DFT results

rev-vdW-DF2 predicts that H₂FeO₂ (#12) (remark: not the ground state) has a mean distance between the iron site and the 6 closest atoms of 2.134 Å. DFT-HSE06 gives Ca₂ScFe₃O₈ (#8) a mean distance between the iron site and the 6 closest atoms of 2.062 Å. DFT-r2SCAN gives FeVO₄ (#12) (remark: not the ground state) a mean distance between the iron site and the 6 closest atoms of 2.005 Å.